Ba2CaLa5Ga12 (R-3m) by r²SCAN+rVV10 → mean surface energy of the equilibrium shape 0.77 J/m², share of the equilibrium shape on its main form of face 54 %, flatness of the equilibrium shape 2.37, elongation of the equilibrium shape 1, formation energy of a 5 nm particle -0.498 eV per atom
Ir3PtGaGe3 (Pm, monoclinic) by r²SCAN → magnetic moment 0.00 μB per atom
SrNbO3 (C2221, orthorhombic) by r²SCAN → density 5.54 g/cm³, energy above competing phases 98 meV/atom, cohesive energy 6.35 eV/atom
LaGdSiO5 (P21/c, monoclinic) by HSE → theoretical band gap 6.33 eV
BaSn2O5 (C2/c, monoclinic) by G0W0 from r²SCAN → theoretical band gap by G0W0 3.72 eV
TaNb2CdP2S2 (P-6m2, hexagonal) by r²SCAN → bulk modulus 95 GPa
Al2Ge5O13 (P-1, triclinic) by r²SCAN+rVV10 → volume 9.1 Å³ per atom
Cu2MnTi3Se8 (R-3m, rhombohedral) by r²SCAN → density 5.44 g/cm³, energy above competing phases 10 meV/atom, cohesive energy 4.24 eV/atom, states at Fermi level 0.28 per eV per atom